Calculated properties

Crystal, Space group, System, Functional, Computed band-gap energy [eV], experiment
NbCoNiAl, F-43m, at 6 GPa, PBEsol+DMFT, 0.00, -
In₂AlPSb₂, Cm, -, r2SCAN0, 1.83, -
tetragonal zirconia, -, +2% biaxial strain in the (100) plane, evGW0@PBEsol, 5.96, "unstrained ZrO2 (tetragonal, P42/nmc): band gap = 5.8 eV"
ordered Zr₀.₅Ti₀.₅Te₂, P2/m, +3.6% shear strain between [010] and [100], HSE06+D3(BJ), 0.00, -
HgSb₂S₄, C2/m, -, TPSS, 1.50, -
MnAgAu₂S₄, I-42m, -, PBEsol+DMFT, 0.00, -
Sn3NbGa2N2, P3m1, -, HSE06, 0.00, -
TiRuAl2, F-43m, -, WC, 0.46, -
MgGeP₂O₈, C2/m, -, WC, 3.42, -
MgY₂O₄, Fd-3m, -, HSE06, 5.47, -
MgHgZnS₃, Pmm2, -, PBEsol, 1.04, -
LaIrC₂, Cmcm, -, HSE06, 0.00, -